First-principles data

Crystal; Space group; Case; Method; Remark; Result
Ag1 Al6 Cu1 W4; #12; -; GGA-PBEsol; without LO-TO splitting; highest zone-center phonon 371 cm⁻¹
Co2 Pt1 Sc1; #123; 10 GPa; AM05; doubtful: the run may have ended in a false, metastable or unconverged electronic or spin state; magnetic moment 0.00 μB per atom
As6 Ga5 In3 P2; #160; +3.6% shear deformation between [1-100] and [0001]; GGA-PBEsol; without LO-TO splitting; highest zone-center phonon 348 cm⁻¹
Ga2AlAsSb2; P3m1; -; DFT-LDA; without LO-TO splitting; highest zone-center phonon 334 cm⁻¹
C1 Na1 P1; #9; -; HSE; -; formation energy 0.66 eV per atom
Ge1 S4 Si1; #82; -; DFT-LDA; doubtful: it includes the strain energy of another functional's geometry; formation energy -0.57 eV per atom
As2 Be1 Cd1 Sb2 Sn2; #42; -; MACE-MPA-0 (machine-learned potential); -; "transverse speed of sound in a polycrystal 1.806 km/s; elastic Debye temperature 197.5 K"
Mg2 Mo1 Pt3; #123; -; optB86b-vdW; -; density of states within about 0.2 eV of the Fermi level 0.443 states/eV per atom
F2 N2 O6 Ti1; #147; -; rVV10; -; bulk modulus 33 GPa
Ag2 Sc1 Si2; #139; -; PBEsol+U+SOC; -; calculated band gap 0.00 eV
YGa3N4; I-42m; -; r2SCAN+D3(BJ); -; static dielectric constant 11.5
Be1 Cd3 Se3 Te1; #160; -; GGA-PBEsol; doubtful; "mean electronic relative permittivity 7.839; long-wavelength refractive index (mean over directions) 2.800"